{"compound": "zinc-blende AlAs", "space_group": "F-43m", "system": "interstitial Mn, in the lowest form on its migration path", "method": "DFT (PBEsol)", "remark": "not checked against measurements", "isotropic elastic dipole in charge state +2 with the Fermi level at the VBM (positive for lattice expansion) [eV]": 4.7}
{"compound": "TiN(001)–amorphous SiO2–TiN(001) junction with O added at an areal density of 1.7 nm⁻²", "system": "Ti atom (bonded to 4 N at 2.08 to 2.12 Å; 2.1 Å from the defect's centre; 2.1 Å into the electrode from the electrode's other outer plane) at an N vacancy (4.2 Å into the electrode from the electrode's outer plane) in a stack", "method": "r2SCAN ΔSCF", "remark": "atoms' shifts narrowly missed their lab check; one small model of the interface", "ΔE_B(Ti 2p) relative to the same atom in the defect-free system [eV]": -0.43}
{"compound": "GaN, layered hexagonal, buckling suppressed by constraint, cation-site dopants Mg (16.7%) and Hf (16.7%)", "system": "+2% biaxial strain relative to the wurtzite phase's (0001) plane, one Ga32Mg8Hf8N48 SQS cell", "method": "r2SCAN+rVV10", "remark": "not checked against measurements", "energy relative to the wz film [meV per formula unit]": 244.9}
{"compound": "gallium zinc oxide (amorphous, 1 Ga per 5 Zn)", "system": "O atom (of a hydroxyl; neighbours Zn at 1.99 Å (which has 4 O), Zn at 2.00 Å (5 O), Zn at 2.07 Å (5 O); H at 1.008 Å; 1.01 Å from the defect) at interstitial H (charge +1; as a hydroxyl; nearest metals Zn at 2.4 Å, Zn at 2.5 Å, Zn at 2.5 Å, Zn at 2.6 Å and Zn at 2.8 Å)", "method": "r2SCAN meta-GGA", "remark": "such values missed their lab check; a learned potential made the glass; includes a lasting rearrangement of the glass", "¹⁷O quadrupolar coupling constant C_Q [MHz]": -3.81, "EFG tensor asymmetry": 0.34}
{"compound": "Si", "space_group": "Fd-3m", "system": "Ta on Si's site at the 90° Shockley partial, Burgers vector 1/6⟨112⟩, line along ⟨110⟩, glide plane (111), core structure: glide set, with the single-period reconstruction, one defect per 15.4 Å of line", "method": "dielectric-dependent r2SCAN hybrid on r2SCAN geometries", "remark": "the same calculation in r2SCAN missed its lab check; the clean core has a lower form, which was corrected for", "defect–dislocation interaction energy at defect charge q = 0, with attraction counted as positive [eV]": 1.67}
{"compound": "hexagonal La2O3", "space_group": "P-3m1", "system": "Y on La's site next to Zr on La's site, in its lowest form at each charge", "method": "DD-r2SCAN", "remark": "not checked against measurements", "relaxation volume in charge state +1 with the Fermi level at the valence band maximum [Å³]": -10.2, "relaxation volume for q = +1, E_F at the CBM [Å³]": -9.7, "sensitivity of the defect formation energy to biaxial tensile strain in the (001) plane, charge state +1, electron chemical potential at the VBM [meV/%]": 233, "rate of change of the formation energy with uniaxial-stress tensile strain along [100], q = +1, Fermi energy at the valence band edge, lowest value over orientations [meV/%]": 41, "upper limit over orientations of the formation energy vs. tensile strain slope, uniaxial stress along [100], charge +1, Fermi energy at the valence band edge [meV/%]": 47}
{"compound": "β-ZrF4 (-111) surface", "system": "reaction ZrH3* + F* + H2(g) → ZrH4* + HF(g) at a top Zr atom (originally bonded to 6 F), surface area of 1.80 nm² per cell", "method": "HSE06-D3(BJ)//r2SCAN+rVV10", "remark": "not checked against measurements", "reaction energy of the ligand uptake step [eV]": 1.31}
{"compound": "zinc blende BN", "system": "Ti_B, charge -1, spin 1, about Td symmetry, nucleus: B with 4 N at 1.56 to 1.57 Å, 3.61 Å from the atom with the most spin, mean of 6 alike", "method": "r2SCAN on HSE06 geometries", "boron-11 quadrupole coupling constant (QCC) [MHz]": -0.18, "atomic spin population (Voronoi partitioning) [electrons]": 0.002}
{"compound": "vapor-phase conversion of SiH(CH3)3 and SiCl(CH3)3 into SiHCl(CH3)2 and Si(CH3)4 by exchange of ligands", "method": "ωB97X-D3(BJ)", "relative entropy ΔS of the singlet TS in step 1 of 2 at 298 K and 1 bar (separated reactants as zero) [J/(mol K)]": -173.3, "zero-point vibrational energy (ZPVE) of the transition state relative to the separated reactants for singlet step 1 of 2 [kJ mol⁻¹]": 3.5}
{"compound": "indium gallium oxide (amorphous, 2 In per 1 Ga)", "system": "In atom (with a share of the trapped electrons; neighbours O at 2.19, 2.22, 2.28 and 2.42 Å; nearest metal Ga at 2.94 Å; 1.74 Å from the defect) at an O vacancy (charge 0; the missing O was bonded to 3 In; nearest metals In at 1.7 Å, In at 2.0 Å, In at 2.2 Å, In at 3.2 Å and In at 3.3 Å)", "method": "LAK on r2SCAN geometries", "remark": "such values missed their lab check, which had only other elements; a learned potential made the glass", "C_Q (e²qQ/h) of ¹¹⁵In [MHz]": -245, "EFG tensor asymmetry": 0.65}
{"compound": "the reaction Si3H8* → SiH3SiH2* + SiH3* on Co/Si-terminated CoSi(100) precovered with 3.2 Me-amd per nm²", "system": "1.56 nm² cell, Me-amd: N,N'-dimethylacetamidinate", "method": "harmonic transition-state theory on optB88-vdW//rev-vdW-DF2", "remark": "the same calculation in rev-vdW-DF2 missed its lab check on clean surfaces' barriers; it may split as it lands; the layer has a lower arrangement that the search missed; the barrier may be far too high, as the path may not begin at the reactant's lowest pose; the barrier may be too low, as DFT didn't follow the whole path", "log10 of the forward rate coefficient in s⁻¹ at 200 °C": -12.9, "log10 of the forward rate coefficient in s⁻¹ at 300 °C": -8.8, "log10 of the forward rate coefficient in s⁻¹ at 400 °C": -6.0}
{"compound": "Mg at the grain boundary of a Σ7 (321)[-111] symmetric tilt bicrystal of fcc Cu", "system": "1.05 solutes per nm² of boundary", "method": "r2SCAN meta-GGA", "remark": "this method missed its lab check", "ΔE_seg of the lowest-energy segregation site vs. the most stable bulk Cu site (negative = favourable) [eV]": -0.65}
{"compound": "amorphous InGaZnO_x (In/Ga/Zn molar ratio 1/2/1)", "system": "Zn atom (with a share of the trapped electrons; neighbours O at 1.94, 1.97 and 2.00 Å; nearest metal Ga at 2.51 Å; 1.54 Å from the defect) at an O vacancy (charge 0; the missing O was bonded to 2 In and 1 Ga; nearest metals Zn at 1.5 Å, Ga at 1.8 Å, In at 2.2 Å, In at 2.4 Å and In at 3.7 Å)", "method": "LAK ΔSCF on r2SCAN geometries", "remark": "not checked against measurements; a learned potential made the glass", "XPS chemical shift ΔE_b of the Zn 2p level relative to its mean in the defect-free film [eV]": 0.22}
{"compound": "gas-phase dissociation Fe(CO)4(PMe3) → Fe(CO)4 + PMe3", "method": "ωB97M-V//ωB97X-D3(BJ)", "remark": "not checked against measurements; the double hybrid and the other functionals disagree; a ground state's spin is unsure", "bond dissociation energy at 0 K [eV]": 1.86}
{"compound": "IrAl intermetallic", "space_group": "No. 221", "system": "nearest-neighbor N_i–Va_Al pair", "method": "RPBE + defect scattering theory", "remark": "not checked against measurements; only metastable, as the same atoms are lower as a pair", "residual resistivity increase per at.% of defects, dilute limit [μΩ cm per at.%]": 45.8}
{"compound": "gaseous SiH2Cl", "system": "name: chlorosilyl radical", "method": "binary-encounter-Bethe (BEB) theory on G0W0 levels//ωB97X-D3(BJ)", "remark": "not checked against measurements", "position of the maximum in the electron ionisation cross-section [eV]": 62}
{"compound": "baddeleyite-type HfO2", "system": "Pd_Hf, charge state -3, total spin 1/2, approximate point group C1", "method": "DD-PBE0 on HSE06 geometries", "total hafnium spin population [electrons]": 0.02, "total oxygen spin population [electrons]": 0.21, "total palladium spin population [electrons]": 0.76}
{"compound": "CO adsorbed on Si-terminated PtSi(011) (axes b < a < c) precovered with 5.1 Cl per nm²", "system": "1.58 nm² cell", "method": "rev-vdW-DF2", "remark": "this method missed its lab check on clean surfaces", "ΔE_ads (negative for stable adsorption) [eV]": -0.49, "weakening of adsorption relative to the clean surface (positive if weaker) [eV]": 0.15}
{"compound": "bare GaN(10-10)", "system": "band of the antisymmetric Ga-N stretch of N bonded to three Ga and Hf (mixed with the skeletal bend at Ga bonded to four N; the 3rd highest in wavenumber of 3 such; 3 modes per cell) at the reacting site after the step Hf(NMe2)4 → Hf(NMe2)3* + NMe2*, in-plane cell area of 1.0 nm²", "method": "r2SCAN+rVV10", "remark": "the product may have lower forms", "lowest harmonic normal-mode frequency within the band [cm^-1]": 487, "harmonic frequency ω of the band's highest-frequency mode [cm^-1]": 499, "vibrational wavenumber (harmonic, probing field normal to the surface) [cm^-1]": 490, "harmonic frequency ω as probed by a surface-parallel IR field [cm^-1]": 496}
{"compound": "wurtzite AlN", "space_group": "No. 186", "system": "nearest-neighbor Ca_Al–Ti_Al pair, charge +1, spin 1/2, about C1 symmetry, nucleus: Ti with 4 N at 1.85 to 1.93 Å, part of the defect, 4.76 Å from the atom with the most spin", "method": "PBEsol on HSE06 geometries", "remark": "transition-metal guests' couplings missed their lab check", "A_iso(⁴⁷Ti) [MHz]": 0.00, "dipolar hyperfine constant T for ⁴⁷Ti (A∥ = a_iso + 2T) [MHz]": -0.03}
{"compound": "V_Ga near the SiO2/(1-100)-oriented GaN interface", "system": "3.4 Å into the GaN from interface 2, site bonded to 4 N", "method": "TASK", "remark": "one site in one model; a metastable level in HSE06; the defect moves or rebonds away from this site; the same calculation in HSE06 missed its lab check", "thermodynamic charge transition level ε(+3/0) referenced to the GaN valence band maximum [eV]": 0.39}
{"compound": "OH-terminated α-cristobalite SiO2(101) (4.9 single silanols/nm²)", "system": "etch step (*O)2(*S)SiF + HF(g) + NH3(g) → (*O)(*S)SiF2 + *OH + NH3(g) (HF breaking the Si-O back bond, with NH3 as the proton's relay; S in place of one of the site's O neighbours), surface area of 1.63 nm² per cell", "method": "HSE06-D3(BJ)//r2SCAN+rVV10", "remark": "r2SCAN+rVV10 missed its lab check on barriers; a better way to the gas may need less; a higher saddle may lie on the way; the saddle covers only a later part of the step", "overall activation energy with desorption included, taken as the largest climb from any state to a later one [eV]": 1.78}
{"compound": "indium zinc oxide (amorphous, 2 In per 1 Zn)", "system": "In atom (bonded to 5 O; to 6 O without the defect; 2.00 Å from the defect) at an O vacancy (charge 0; the missing O was bonded to 4 In; nearest metals In at 2.0 Å, In at 2.0 Å, In at 2.5 Å, In at 2.6 Å and In at 3.3 Å)", "method": "r2SCAN meta-GGA", "remark": "not checked against measurements; a learned potential made the glass; it may ionize in a larger cell; includes a lasting rearrangement of the glass; with the core hole its sign may differ", "In 1s BE shift (initial state only) vs. mean In BE of the defect-free film [eV]": 0.14, "In 1s binding energy shift without final-state effects, relative to the same atom in the absence of the defect [eV]": 0.81}
{"compound": "thermal ALD of NiAl on Al-terminated NiAl(100) from Ni(dmap)2, then AlI3, then H2", "system": "doses: 10 Pa for 2 s then 100 Pa for 10 s then 100 Pa for 10 s, with 5 s purges, dmap: 1-dimethylamino-2-propoxide", "method": "a mean-field microkinetic model on RPBE//rev-vdW-DF2 (worse than guessing on published processes)", "remark": "this model missed its lab check; growth from the precursor alone may be false; the precursor already loosens a ligand as it lands; the model has no sink for the precursor's carbon, so any that stays limits growth; saturation is unsure, as dense layers rebuild the surface; unlimited, CVD-like growth from an endless supply of gas, off the film's composition, with solid C favoured; the precursor alone deposits more if its residues can form a compound; not yet steady", "net Al growth per cycle at 400 °C [atoms/nm²]": 0.45, "net Ni growth per cycle at 400 °C [atoms/nm²]": 12000}